DFT results

- tetragonal Al1 Se2 Tl1 (space group I4/mcm, tetragonal), +2.25% (100) biaxial strain: GW (G0W0@PBE) calculated band gap Eg 1.24 eV
- BaZnAsF (space group P4/nmm): HSE06@PBE calculated band gap Eg 0.91 eV
- tetragonal Si1 Sn3 (space group P-4m2, tetragonal): PBEsol cell volume per atom 30.7 Å3/atom
- monoclinic Ge1 In2 O7 Si1 (space group Cm, monoclinic): MACE-MPA-0 (machine-learned potential) cell volume per atom 12.9 Å3/atom
- trigonal C1 Mo1 N1 Nb1 (space group P3m1, trigonal): PBE cell parameter a 2.934 Å, lattice parameter c 5.785 Å, mass per unit volume 8.273 g/cm³, ⟨dNN⟩ 2.207 Å, distance from molybdenum to the closest atom in its first coordination shell 2.183 Å, first-shell Mo bond distance (max.) 2.234 Å
- tetragonal Co1 P1 S3 (space group P4mm, tetragonal): rev-vdW-DF2 density of electronic states g(E) within roughly 0.2 eV on either side of the Fermi level 0.684 states/eV per atom
- trigonal S7 Se1 Sn2 Ti2 (space group P3m1, trigonal), uniaxially strained by +2.4% along [1-100], zero transverse strain: PBE+D3(BJ) calculated band gap Eg 0.00 eV
- monoclinic Ag1 As1 Hg1 S3 (space group Cc, monoclinic), -1.6% (010) biaxial strain: SevenNet-0 (machine-learned potential) strain energy 1.249 meV per atom, mean in-plane normal stress in the tension-positive convention -0.516 GPa